DFT results

* platinum silicide (101)/ScPt(110): r²SCAN+rVV10 separation work 2.96 J m-2, shortest film–substrate distance 2.44 Å, contact potential difference Φ(film) − Φ(substrate) 1.46 eV
* monolayer calcium hydroxide stacked on monolayer tungsten ditelluride: r²SCAN+rVV10 interface binding energy 13.4 meV/Å^2, interlayer spacing 2.62 Å, interface dipole Δ -0.171 eV
* I4/mmm Ba2HfS4(001) on P21 HfZrO4(001) [ferroelectric hafnia (100)]: r²SCAN+rVV10 separation work 1.01 J m-2, shortest film–substrate distance 2.63 Å, interface dipole Δ -1.64 eV
* Zr₅Te₆(10-11)/zinc telluride (110): r²SCAN+rVV10 (remark: this method failed a lab check: work of separation) separation work 0.483 J m-2
* gallium nitride–amorphous Al₀.₉Ge₀.₁O₁.₅₅ interface: r²SCAN (remark: a learned potential made the glass) ρ (insulator) 3.07 g/cm^3, ion-clamped dielectric constant of the insulator 2.67
* P-62m Pt2Ge(10-10) on Pnnm PtO2(100): r²SCAN+rVV10 (remark: this method failed a lab check: work of separation) separation work 2.74 J m-2
* In₀.₁₂₅Al₀.₈₁₂₅Ga₀.₀₆₂₅As₀.₈₇₅Sb₀.₁₂₅/Ga₀.₇₅Al₀.₂₅As heterostructure on a (001) GaAs substrate: HSE06 with spin–orbit coupling conduction band offset (second layer relative to the first layer) 0.0526 eV, valence band offset (first layer relative to the second layer) -0.0246 eV, theoretical energy gap of the first layer 1.60 eV, theoretical energy gap of the second layer 1.62 eV
* titanium nitride (100)/lithium antimonide (100) stack: r²SCAN+rVV10 with HSE06 band edges (remark: this method failed a lab check: a barrier's change between two metals on one substrate) n-type SBH 0.840 eV, p-type SBH 0.189 eV
* selenium(10-10)/tungsten diselenide (0001): r²SCAN+rVV10 separation work 0.262 J m-2, shortest film–substrate distance 3.34 Å, interface dipole Δ -0.00372 eV
* rubidium hydride (100)/sodium bromide (100): r²SCAN+rVV10 separation work 0.340 J m-2, shortest film–substrate distance 2.97 Å, interface dipole Δ -1.63 eV
* niobium monoboride (010)/magnesium fluoride (100): r²SCAN+rVV10 shortest film–substrate distance 2.26 Å, interface dipole Δ -0.163 eV
* cadmium telluride (110) with a tantalum overlayer: r²SCAN with HSE06 band edges (remark: this method failed a lab check: a barrier's change between two contacts on one III–V crystal; this method failed a lab check: a barrier's change between two nitrides or other such compounds on Si or Ge) n-type SBH -0.159 eV, p-type SBH 1.40 eV
* monolayer magnesium hydroxide stacked on monolayer In2Se3-tet: HSE06 with r²SCAN's spin-orbit shift theoretical energy gap of the bottom layer 1.50 eV, theoretical energy gap of the top layer 4.69 eV
* vanadium nitride (100)/lead zirconate (001): r²SCAN+rVV10 (remark: this method failed a lab check: work of separation) separation work 2.35 J m-2
* gold(111)/hexagonal silicon nitride (10-10): r²SCAN+rVV10 (remark: this method failed a lab check: work of separation) separation work 1.66 J m-2
* (1 0 5)-oriented tetragonal Mo₂N surface: r²SCAN surface formation energy 2.42 J m-2
* P63/mmc LaSeF(10-12) on P-4m2 Si3Ge(210) [diamond structure (310)]: r²SCAN+rVV10 separation work 1.00 J m-2, shortest film–substrate distance 1.70 Å, interface dipole Δ -1.53 eV
* I4/mcm TiSb2(101) on R-3m AgInO2(01-12): r²SCAN+rVV10 with HSE06 band edges (remark: this method failed a lab check: a barrier's change between two metals on one substrate) n-type SBH -0.203 eV, p-type SBH 1.82 eV
* chromium antimonide (0001)/iridium(111): r²SCAN+rVV10 separation work 3.55 J m-2, shortest film–substrate distance 2.43 Å, contact potential difference Φ(film) − Φ(substrate) -2.14 eV
* silver gallium sulfide (110)/zirconium diselenide (0001) interface: r²SCAN+rVV10 with HSE06 band edges valence band offset (film relative to the substrate) -0.525 eV, conduction band offset (film relative to the substrate) 0.901 eV
* titanium(0001)/tantalum diarsenide (10-1): r²SCAN+rVV10 separation work 3.86 J m-2, shortest film–substrate distance 2.46 Å, contact potential difference Φ(film) − Φ(substrate) -0.352 eV
* tantalum(110) on alumina(100) (β-gallia structure): r²SCAN+rVV10 with HSE06 band edges n-type SBH 2.12 eV
* potassium tantalate/PbTi₀.₂₅Hf₀.₇₅O₃ heterostructure on a (001) YInO₃ substrate: a dielectric-dependent hybrid with spin–orbit coupling valence band offset (first layer relative to the second layer) -0.983 eV, theoretical energy gap of the first layer 3.73 eV, theoretical energy gap of the second layer 3.07 eV
* Fm-3m Al(111) on I4/mmm Ba2ZnN2(110), fit 4: r²SCAN+rVV10 shortest film–substrate distance 1.91 Å, interface dipole Δ 2.05 eV